Simulation summary

Al (Fm-3m), random substitution of aluminum by indium, concentration of 25.0 per 100 host sites by PBEsol (remark: a cell changed shape, which a film might not allow) → root-mean-square displacement of the atoms from their lattice sites 0.23 Å, largest principal strain against the perfect crystal at equal volume (in any cell, uncertain by up to 2 points) 5.3 %
W (Im-3m), random substitution of tungsten by copper, concentration of 12.0 per 100 host sites by PBEsol → root-mean-square displacement of the atoms from their lattice sites 0.05 Å, largest principal strain against the perfect crystal at equal volume (in any cell, uncertain by up to 2 points) 0.3 %